With HSE06 on r2SCAN geometries, we obtain for an H atom (neighbours Ga at 1.61 Å (which has 3 O), Zn at 1.74 Å (3 O); nearest O at 2.77 and 2.81 Å) at an O vacancy holding one H (charge 0; as H on metal; the missing O was bonded to 1 Ga and 3 Zn; nearest metals Ga at 1.6 Å, Zn at 1.8 Å, Zn at 2.2 Å, Zn at 3.7 Å and Zn at 3.8 Å) in InGaZnO4 in a low-density amorphous state at 4.75 g/cm³ (remark: a learned potential made the glass; this form is never the stable one in HSE06) a net s spin on the atom (in its PAW sphere) of 0.001 electrons.
Calculations on a Ga atom (neighbours O at 1.84, 1.87, 1.91 and 1.93 Å; nearest metal Ga at 2.94 Å; 1.76 Å from the defect) at an O vacancy (charge +1; the missing O was bonded to 3 Ga; nearest metals Ga at 1.7 Å, Ga at 1.8 Å, Ga at 2.1 Å, Ga at 3.1 Å and Ga at 3.1 Å) in amorphous-phase Ga2O3 with LAK on r2SCAN geometries (remark: a learned potential made the glass; this form is never the stable one in HSE06) yield a net s spin on the atom (in its PAW sphere) of 0.011 electrons, a net p spin on the atom (in its PAW sphere) of 0.010 electrons and a net d spin on the atom (in its PAW sphere) of 0.007 electrons.